SiO2 on 4H-SiC(11-20), Si atom (bonded to 4 C at 1.83 to 1.88 Å; 2.6 Å from the defect's centre; 5.1 Å into the 4H-SiC from the interface) at interstitial C (charge +1; spin moment 1 μB; 7.3 Å into the 4H-SiC from the interface) in a stack
functional: PBEsol ΔSCF on HSE06 geometries
remark: atoms' shifts narrowly missed their lab check; one small model of the interface; the mean of any spin-split line; the frozen core made Si's shifts 12% too large in test molecules
Si 2p binding energy shift with respect to the average in the interior of defect-free 4H-SiC: 0.37 eV

SiO2 on Si(001) under 1.5% biaxial compression, Si atom (bonded to 3 Si at 2.31 to 2.37 Å; 0.0 Å from the defect's centre; 0.7 Å into the Si from the interface) at a Si dangling bond (backed by three Si, a centre of the Pb family) (charge -1; 0.7 Å into the Si from the interface) in a stack
functional: r2SCAN ΔSCF on HSE06 geometries
remark: atoms' shifts narrowly missed their lab check; one small model of the interface; the frozen core made Si's shifts 12% too large in test molecules
Si 2p core-level shift relative to the mean binding energy inside defect-free Si: -1.44 eV

diamond cubic Si in Fd-3m, No. 227, Rh_{Si} center, charge -1, atom: Si with 3 Si at 2.29 to 2.36 Å and 1 Rh at 2.31 Å, 2.3 Å from the defect
functional: PBEsol ΔSCF on r2SCAN geometries
remark: such values missed their lab check; one k-point can split like atoms by about 0.3 eV; the frozen core may make Si's shifts 10 to 20% too large
Si 2p core-level shift relative to the perfect crystal: -0.94 eV